Calculated properties

According to transition-state theory on rev-vdW-DF2//r2SCAN+rVV10, tetraisopropoxohafnium adsorbed on a full inhibitor layer of (dimethylamino)trimethylsilane (bound by SiMe3(NMe2) → SiC5H14N* + ½ H2; 1.9 per nm²), less one molecule per cell, on clean Ru(0001) (cell footprint 1.57 nm²) (remark: not checked against measurements; with estimated vibrations) has a Arrhenius activation energy of molecular desorption (250 °C) of 1.68 eV, a log10 of the rate constant of molecular desorption in s⁻¹ (150 °C) of 1.5, a log10 of the rate constant of molecular desorption in s⁻¹ (250 °C) of 5.4 and a log10 of the rate constant of molecular desorption in s⁻¹ (350 °C) of 8.0.
At the DFT-LDA level, w-AlN with 6.25% Ge and 2.08% compensating vacancies on the cation sublattice (zero stress, single Al44Ge3N48 SQS, homogeneous polarization switching via the nonpolar h-BN-like phase) (remark: not checked against measurements) shows a switching barrier of 193.0 meV per formula unit, an energy of the reversed state relative to the start, with the dopants left in place of 1.8 meV per formula unit and a spontaneous polarization (half the charge switched along c) of 135.7 μC/cm².
At the optB88-vdW//r2SCAN+rVV10 level, the reaction O-H* + HfCp(NMe2)3 → O-Hf(C5H5)(NMe2)2* + HNMe2 (HfCp(NMe2)3 = (cyclopentadienyl)tris(dimethylamido)hafnium) at a full inhibitor layer of butyltrihydroxysilane (bound by Si(nBu)(OH)3 + H* → SiC4H11O2* + H2O; 2.8 per nm²) on a-SiO2 with a surface OH coverage of 4.1 per nm² (cell footprint 1.45 nm²) (remark: not checked against measurements; one patch of a glass that a learned potential made; the separated products may be too high; the slab has a lower form) shows a reaction energy (from the separated reactants to the separated products) of -0.43 eV.
At the ωB97M-V//ωB97X-D3(BJ) level, the gas-phase dissociative ionization e⁻ + BBr3(OMe2) → BBr2(OMe2)⁺ + Br + 2 e⁻ (remark: not checked against measurements) shows a thermochemical threshold energy at 0 K of 9.31 eV.
According to DD-RSH-CAM, Sn on Si's site in alpha-Si3N4 (P31c) (on the 6c site with 4 N neighbours at a mean 1.74 Å) has a transition level above valence band (0/-2) of 5.31 eV and a transition level below conduction band (0/-2) of 1.94 eV.
At the DFT (r2SCAN) level, a Zn atom (bonded to 5 O; 3.68 Å from the defect) at interstitial H (charge -1; as H on metal; nearest metals In at 1.9 Å, In at 2.2 Å, Ga at 2.6 Å, Ga at 2.6 Å and Zn at 2.8 Å) in amorphous InGaZnO4 (remark: not checked against measurements; a learned potential made the glass; usually not the lowest form at this charge; without the cell's charged background, about 0.2 eV higher per unit of positive charge; with the core hole its sign may differ) shows an initial-state Zn 1s binding-energy shift (relative to its element's mean in the defect-free film) of -0.23 eV and an initial-state Zn 1s binding-energy shift (relative to the same atom without the defect) of 0.05 eV.
According to DD-PBE0, N on O's site in amorphous Ga-Zn oxide (Ga:Zn = 5:1) (at an O site originally bonded to Ga at 1.83 Å, Ga at 1.84 Å, Ga at 1.92 Å, Fermi level at the conduction band minimum, against ½N2 and ½O2) (remark: a learned potential made the glass; not checked against measurements, and a related check on crystals missed; one site in one model) has a formation energy (charge +1) of 7.42 eV and a formation energy (charge -1) of 2.24 eV.
According to r2SCAN+rVV10, wurtzite AlN with Lu on 33.3% of the cation sites ((0001) film at +3% biaxial strain, one quasi-random Al32Lu16N48 cell) has a volume per cation site of 24.84 Å³, a c/a ratio of 1.446, a mean internal parameter u of 0.4090 and a mean in-plane stress (positive if tensile) of 7.6 GPa.
According to RPBE, the silicon monovacancy on the mixed ruthenium–silicon termination of CsCl-type RuSi(110) (non-reconstructed surface) (remark: not checked against measurements) has an effective formation energy (against the bulk, stoichiometric crystal at 300 °C) of 2.16 eV.
At the scalar-relativistic r2SCAN level, the He–Ni pair (neutral atoms, isolated) (ΔE = E_pair − ΣE_atom, lowest electronic state identified) (remark: not checked against measurements) shows an interaction energy (0.6 Å apart) of 66.06 eV, an interaction energy (0.7 Å apart) of 38.27 eV, an interaction energy (0.8 Å apart) of 22.19 eV, an interaction energy (0.9 Å apart) of 12.76 eV, an interaction energy (1 Å apart) of 7.310 eV and an interaction energy (1.1 Å apart) of 4.246 eV.
According to r2SCAN+rVV10, (tert-butyl)phosphine adsorbed on p(2×2) asymmetric-dimer structure of clean Si(100) (cell footprint 1.18 nm²) has a change in the cell's dipole moment on adsorption (positive if its positive end points outward) of 0.76 e Å, a zero-point correction to the adsorption energy of 0.05 eV and a harmonic entropy of adsorption (250 °C, 1 bar) of -174 J/(mol K).
At the LAK level, F on O's site in a stack of monoclinic HfO2(010) between TiN(001) electrodes (2.1 Å from the electrode's outer plane at interface 1, at a site bonded to 3 Hf + 1 Ti, 9.4×10¹³ per cm²) (remark: one site in one model; includes another atom's leaving its site; includes a wider rearrangement of the stack; not checked against measurements) shows a formation energy at the electrode's Fermi level (against F2 molecules and O2 molecules) of -0.61 eV.
At the DFT (r2SCAN) level, nitrogen-doped 4H-SiC (P6_3mc) with [N_C] = 7.6×10²⁰ cm⁻³ (1.56% of that sublattice) (periodic array of neutral dopants, site beside 4 Si (quasi-cubic), at the undoped r2SCAN lattice, site symmetry 3m) (remark: not checked against measurements; another form is close in energy, and other methods may prefer it) shows a change from spin-orbit coupling in the Fermi level's depth in the band (undoped host with as many electrons in rigid bands) of 0.000 eV.
At the B2GP-PLYP-D3(BJ)//ωB97X-D3(BJ) level, the appearance of I⁺ from gaseous AlBrI2 under electron impact (co-products: AlBrI + 2 e⁻) (remark: not checked against measurements) shows a thermochemical threshold energy at 0 K of 13.61 eV.
According to LAK, an O vacancy in a stack of monoclinic HfO2(001) between TaN(001) electrodes (4.6 Å from the electrode's outer plane at interface 2, in the monoclinic HfO2, at a site bonded to 3 Hf, 7.5×10¹³ per cm²) (remark: one site in one model) has a charge state at the electrode's Fermi level of 0.00 e.
According to DFT (PBEsol), alpha-BiLi has a lattice constant a of 3.319 Å and a lattice constant c of 4.192 Å. When it is measured, a = 3.361, c = 4.24 Å (α, L1_0).